Simulation summary

When conduction electrons in suredaite (SnPbS3) is calculated with r2SCAN + SOC (remark: The undoped crystal's own electrons and holes change the coefficient by 10 μV/K or more up to 10¹⁸ per cm³ at 900 K, and the second set's often at heavier doping and lower temperature too. Those values hang on the gap, and on giving electrons and holes the same relaxation time. r2SCAN usually makes a gap too narrow. HSE06 gives these bands a gap of 1.56 eV), the Seebeck coefficient at 300 K (doping 1e+18 per cm³) is -570 μV/K, the Seebeck coefficient at 300 K (doping 1e+19 per cm³) is -374 μV/K, the Seebeck coefficient at 300 K (doping 1e+20 per cm³) is -193 μV/K and the Seebeck coefficient at 300 K (doping 1e+21 per cm³) is -56 μV/K.
We ran r2SCAN + SOC on free holes in triclinic C10H12O14Y2 in P-1 (remark: The holes are so heavy that they may hop rather than move in bands, which the calculation assumes) and found that its Seebeck coefficient at 300 K (doping 1e+18 per cm³) is 678 μV/K, its Seebeck coefficient at 300 K (doping 1e+19 per cm³) is 480 μV/K, its Seebeck coefficient at 300 K (doping 1e+20 per cm³) is 282 μV/K and its Seebeck coefficient at 300 K (doping 1e+21 per cm³) is 87 μV/K.